| formula | system | method | length of the new Ge-Cl bond in the product (shorter of two) [Å] | length of the new Ge-Cl bond in the product (longer of two) [Å] |
|---|---|---|---|---|
| Ge(110) with a single hydrogen atom chemisorbed on each first-layer germanium atom | etch step (*Ge)(*GeH)2GeH + Cl2(g) → (*Ge)(*GeH)GeHCl + *GeHCl (Cl2 breaking the Ge-Ge chain bond), supercell cross-section 1.36 nm² | r2SCAN+rVV10 | 2.19 | 2.19 |